Computed values

Within OFR2, tetragonal VSbRh6 (P4/mmm) (remark: doubtful: it includes the strain energy of another functional's geometry) is found to have a formation energy referenced to the Pm-3m phases of VRh3 and SbRh3 of 3.060 meV atom⁻¹.